tetragonal GaCoMn [I4mm, No. 107], (110) surface plane, d<sub>slab</sub> = 8.3 Å / PBEsol / net magnetic moment μ: 1.33 μB/atom